rupture of the Si–O bond of the HSQ model compound SiH2(OSiH3)–OSiH3 by the F⁻ anion in aqueous media, associative pathway, 3 additional explicit waters, etchant concentration 1 mol/L / LC-ωPBE-D3(BJ)/SMD//B3LYP-D4 (remark: this method missed its lab check) / Gibbs energy of the reactant complex relative to the separated reactants (25 °C) 31.7 kJ/mol / Gibbs energy of the intermediate relative to the separated reactants (adduct, 25 °C) 30.1 kJ/mol / Gibbs energy of the product complex relative to the separated reactants (25 °C) 39.9 kJ/mol